Simulation summary

Crystal & Space group & Method & Remark & Mean electron effective mass [electron masses] \\
\hline
PbSc2SnO6 & R3 & HSE06 hybrid DFT & - & 0.72 \\
Li3VS2Se2 & Cmm2 & r²SCAN+D3(BJ)-ATM & - & 2.09 \\
TlBa₂RbI₆ & R3 & PBEsol+D3 & doubtful & 1.25 \\
BiOsNb & F4̄3m & mTASK & - & 0.33 \\
Pd₃LiNaO₄ & Imm2 & DFT-LDA & doubtful & 1.64 \\
InAl3O6 & R-3 & DFT (PBEsol) & - & 0.36 \\
InB₃N₄ & P4̄3m & DFT-LDA & - & 0.87 \\
Li4CaSb2 & R-3m & MS-PBEl & - & 0.37 \\
BeAg2Br4 & I-42m & GFN1-xTB (tight binding) & - & 0.58 \\
ZrIn₂Br₆ & P3̄m1 & vdW-DF3-opt2 & - & 0.80 \\
GaLi₂BS₄ & I4̄ & r2SCAN meta-GGA & - & 0.46 \\
TiTlCsCl₅Br & Imm2 & DFT (PBEsol) & - & 2.11 \\
Zn₃Pb₂Se₄Te & R3m & r2SCAN meta-GGA & - & 0.60 \\
calcium metatantalate & C2/m & r²SCAN+D3(BJ)-ATM & - & 1.21 \\
SrCaCdTeO6 & Cm & r²SCAN+D3(BJ)-ATM & - & 0.39 \\
IrSiS & P2₁/c & GAM & doubtful & 0.57 \\
HfRb₂Cl₂I₄ & C2/m & DFT (PBEsol) & doubtful & 1.24 \\
AlIrHfSr & F4̄3m & BEEF-vdW & - & 0.80 \\
RbKH2 & R3m & WC & - & 0.47 \\
Al₂In₂P₃Sb & R3m & mBEEF & - & 0.13 \\
Sr₂FrF₅ & I4/mmm & MS0 & - & 0.49 \\
Al₂InNP₂ & I4̄m2 & mTASK & - & 0.16 \\
GaRb₂CsF₆ & P1̄ & DFT (PBEsol) & - & 0.48 \\
BiNa₂IO₆ & Fm3̄m & r2SCAN meta-GGA & - & 0.30 \\